Calculated properties

| compound | symmetry | case | functional | remark | mean Fermi velocity [×10⁵ m/s] |
|---|---|---|---|---|---|
| CuPtAsS2 | Cmc21 | r2SCAN structure, axes a < c < b | r2SCAN | its Fermi surface is small, so slight doping could change this greatly; it has a gap, or nearly one, in some functional, so may be no metal | 2.56 |